1. Sn6TeSe (space group Pmmm), 1 + 1 superlattice: HSE06 hybrid DFT (remark: doubtful) density of states within about 0.4 eV of the Fermi level 0.345 states/eV per atom
2. MnCr (space group P4/nmm), (4+4) SL: DFT (PBEsol) density of states within about 0.4 eV of the Fermi level 1.232 states/eV per atom
3. TiPtPdAu (space group I-4m2): OFR2 density of states within about 0.4 eV of the Fermi level 0.449 states/eV per atom
4. TaMoMnGe (space group F-43m): r2SCAN meta-GGA density of states within about 0.4 eV of the Fermi level 0.536 states/eV per atom, spin polarisation near the Fermi level -86.62 %, largest spin moment on one atom 1.994 μB
5. ordered In2Se0.5S0.5 (space group R3m), (1+1) SL: LAK density of states within about 0.4 eV of the Fermi level 0.281 states/eV per atom
6. Au6CuPdIn2 (space group P3m1), (1+1) SL: r2SCAN-L density of states within about 0.4 eV of the Fermi level 0.351 states/eV per atom
7. Mg2YLuAu4Zn4 (space group P2/m), (1+1) SL: LAK density of states within about 0.4 eV of the Fermi level 0.397 states/eV per atom
8. HfVTe4 (space group P-3m1), (2+2) SL: LDA+SOC density of states within about 0.4 eV of the Fermi level 0.661 states/eV per atom, largest spin moment on one atom 1.376 μB, largest orbital moment on one atom, in size 0.034 μB
9. CdI2-type PdTe2: mBEEF density of states within about 0.4 eV of the Fermi level 0.478 states/eV per atom
10. TiRh4ZnCdAl (space group P4/mmm), (1+1) SL: r2SCAN meta-GGA density of states within about 0.4 eV of the Fermi level 0.253 states/eV per atom
11. Zr4TaWAu2 (space group P4/mmm), (1+1) SL: rev-vdW-DF2 density of states within about 0.4 eV of the Fermi level 0.912 states/eV per atom
12. Co2C (space group Pnnm): r2SCAN+SOC density of states within about 0.4 eV of the Fermi level 0.982 states/eV per atom
13. TaMoRh2 (space group P4/mmm), (4+4) SL: DFT (PBEsol) density of states within about 0.4 eV of the Fermi level 0.718 states/eV per atom
14. ZrNiCuAl (space group P-3m1): DFT (PBEsol) density of states within about 0.4 eV of the Fermi level 0.537 states/eV per atom
15. LaScZr2P4 (space group P21/m), 2 + 2 superlattice: r2SCAN meta-GGA density of states within about 0.4 eV of the Fermi level 0.336 states/eV per atom
16. Zr2Ti2IrCu (space group P4/mmm), (1+1) SL: TM density of states within about 0.4 eV of the Fermi level 0.688 states/eV per atom
17. MgCoPtIn (space group P4/mmm), 1 + 1 superlattice: DFT-LDA density of states within about 0.4 eV of the Fermi level 0.648 states/eV per atom
18. ordered Hf0.5Zr0.5GaSn2 (space group Cmmm), (1+1) SL: rSCAN (remark: doubtful: differences from other cells or methods may come from unequal k-meshes, smearings or other settings) density of states within about 0.4 eV of the Fermi level 0.568 states/eV per atom
19. Ni2AlB2 (space group Cmmm): r2SCAN-L density of states within about 0.4 eV of the Fermi level 0.255 states/eV per atom
20. CuAuSn (space group I4/mmm): LDA (VWN) density of states within about 0.4 eV of the Fermi level 0.313 states/eV per atom
21. VZnAl2 (space group I-4m2): DFT (PBEsol) density of states within about 0.4 eV of the Fermi level 0.590 states/eV per atom
22. Au8CuAgIn2 (space group Pmmm), (1+1) SL: r2SCAN+SOC density of states within about 0.4 eV of the Fermi level 0.301 states/eV per atom
23. Y2SnGe (space group C2/m), 2 + 2 superlattice: HSE06 hybrid DFT density of states within about 0.4 eV of the Fermi level 0.411 states/eV per atom
24. Ti4CrMoCo2 (space group P4/mmm), (1+1) SL: MVS density of states within about 0.4 eV of the Fermi level 0.745 states/eV per atom, spin polarisation near the Fermi level -18.45 %, largest spin moment on one atom 2.329 μB
25. Ba2HgSn (space group P4/mmm): r2SCAN meta-GGA density of states within about 0.4 eV of the Fermi level 0.575 states/eV per atom
26. NiPtZn6 (space group P4/mmm), (1+1) SL: DFT (PBEsol) density of states within about 0.4 eV of the Fermi level 0.271 states/eV per atom
27. Sc4Ru2LiCu (space group P4/nmm), (2+2) SL: r2SCAN meta-GGA density of states within about 0.4 eV of the Fermi level 0.565 states/eV per atom
28. Hf2CoNi (space group Amm2): HSE06 hybrid DFT density of states within about 0.4 eV of the Fermi level 0.518 states/eV per atom
29. Mn2FeCo (space group C2/m), (2+2) SL: vdW-DF2 density of states within about 0.4 eV of the Fermi level 1.343 states/eV per atom
30. V2RuPt (space group Pmmm), (3+3) SL: SCAN+rVV10 density of states within about 0.4 eV of the Fermi level 1.043 states/eV per atom
31. Al6BiSbTe4 (space group P4/mmm), (1+1) SL: DFT (PBEsol) density of states within about 0.4 eV of the Fermi level 0.347 states/eV per atom
32. HfZrCN (space group P-6m2), 2 + 2 superlattice: DFT (PBEsol) density of states within about 0.4 eV of the Fermi level 0.288 states/eV per atom